{"compound": "Pd₂NiCo", "space_group": "Pmm2, no. 25", "method": "DFT (r2SCAN)", "remark": "doubtful: it relaxed to a cell whose proportions differ from the given one's by over 8%", "magnetic moment [Bohr magnetons per atom]": 0.8}
{"compound": "MnP", "space_group": "Pnma, no. 62", "system": "(001) slab, 11.6 Å thick", "method": "WC", "magnetic moment [Bohr magnetons per atom]": 0.8}